Simulation summary

Crystal, System, Method, Remark, E_A (Arrhenius) for volatile product desorption at 250 °C [eV], Decadic logarithm of the rate constant for release of the gaseous product from the surface in s⁻¹ at 250 °C
amorphous SiO2 with 4.1 OH per nm², "reaction O-H* + AlMe2(OiPr) → O-AlMe2* + iPrOH (AlMe2(OiPr) = isopropoxodimethylaluminium) at a full inhibitor layer of bis(dimethylamino)dimethylsilane (bound by SiMe2(NMe2)2 + H* → SiC4H12N* + C2H7N; 2.1 per nm²), 1.45 nm² cell, gas at 10 Pa", transition-state theory on optB88-vdW//r2SCAN+rVV10, not checked against measurements; one patch of a glass that a learned potential made; the slab has a lower form; with estimated vibrations, 0.92, 8.1
beta-Si3N4 (0001) with 6.0 OH and 6.0 NH groups per nm², "reaction O-H* + Ru(acac)2(CO)2 → O-Ru(acac)(CO)2* + Hacac (Ru(acac)2(CO)2 = bis(acetylacetonato)dicarbonylruthenium), 1.50 nm² supercell, gas pressure 10 Pa", transition-state theory on rev-vdW-DF2//r2SCAN+rVV10, not checked against measurements; the slab has a lower form, 0.72, 12.5